formula  case  functional  remark  result
In at the Σ9 (114)[1-10] symmetric tilt grain boundary in fcc Cu  one solute atom per 1.08 nm²  DFT (PBEsol)  the same calculation in r2SCAN missed its lab check  ΔE$_{seg}$ for the most stable segregation site, bulk Cu substitutional reference (negative = attractive) -0.63 eV
Zr at the Cu(001)/TiN(001) coincidence interface  A = 0.83 nm² per solute, coincidence lattice of 13:9 surface meshes, azimuthal rotation 33.7°, TiN strained by 1.5% and 1.5%  RPBE  not checked against measurements; an idealized interface, with no sites tried inside the TiN  ΔE$_{seg}$ for the most stable segregation site, bulk Cu substitutional reference (negative = attractive) -1.47 eV
Rh segregated to the coincidence interface between Cu(111) and Ru(0001)  substituted for Cu at a distance of 3.2 Å from the interface, solute areal density 1/(0.72 nm²), lattice-matched with 13:12 surface cells at a relative rotation of 16.1°, Ru lattice strained -2.7% and -2.7%  DFT (r2SCAN)  not checked against measurements; an idealized interface, with no sites tried inside the Ru  impurity segregation energy with respect to the substitutional position in bulk Cu (negative = attractive) 0.07 eV
Ga at the Cu(111)/β-Si$_{3}$N$_{4}$(0001) coincidence interface  most stable interstitial site, one solute atom per 0.50 nm², matched at 9:1 surface cells, rotated by 0°, Si$_{3}$N$_{4}$ strained by -0.3% and -0.3%  DFT (r2SCAN)  not checked against measurements; an idealized interface, with no sites tried inside the Si3N4  impurity segregation energy with respect to the substitutional position in bulk Cu (negative = attractive) 1.04 eV
In segregated to the coincidence interface between Cu(111) and Al-terminated wurtzite AlN(0001)  solute on the most compressed Cu site, one per 0.72 nm², 13:9 cell match, 13.9° rotation, AlN strain -2.2% and -2.2%  DFT (r2SCAN)  not checked against measurements; an idealized interface, with no sites tried inside the AlN  impurity segregation energy with respect to the substitutional position in bulk Cu (negative = attractive) 0.11 eV
Ni at the Cu/SiO$_{2}$ coincidence phase boundary, (111) plane of Cu against the O-terminated (0001) plane of α-quartz SiO$_{2}$  A = 0.66 nm² per solute, coincidence lattice of 4:1 surface meshes, azimuthal rotation 0°, SiO$_{2}$ strained by 2.8% and 2.8%  DFT (PBEsol)  not checked against measurements; an idealized interface, with no sites tried inside the SiO2  ΔE$_{seg}$ for the most stable segregation site, bulk Cu substitutional reference (negative = attractive) -0.03 eV
nickel at the commensurate interface between Cu(111) and the Ta-terminated (0001) surface of trigonal Ta$_{2}$N  A = 0.72 nm² per solute, coincidence lattice of 13:9 surface meshes, azimuthal rotation 13.9°, Ta$_{2}$N strained by -1.2% and -1.2%  DFT (PBEsol)  not checked against measurements; an idealized interface, with no sites tried inside the Ta2N  ΔE$_{seg}$ for the most stable segregation site, bulk Cu substitutional reference (negative = attractive) -0.22 eV
Nb at the Cu/TaN coincidence phase boundary, (111) plane of Cu against the Ta-terminated (0001) plane of WC-type TaN  A = 0.66 nm² per solute, coincidence lattice of 4:3 surface meshes, azimuthal rotation 30°, TaN strained by -0.6% and -0.6%  DFT (PBEsol)  not checked against measurements; an idealized interface, with no sites tried inside the TaN  ΔE$_{seg}$ for the most stable segregation site, bulk Cu substitutional reference (negative = attractive) -0.66 eV